Simulation summary

| compound | symmetry | functional | V/N [Å^3/atom] |
|---|---|---|---|
| Rb2TeO2F4 | I4/m, tetragonal | SevenNet-l3i5 (machine-learned potential) | 20.8 |
| KB2AsO6 | R-3, rhombohedral | DFT (PBEsol) | 11.6 |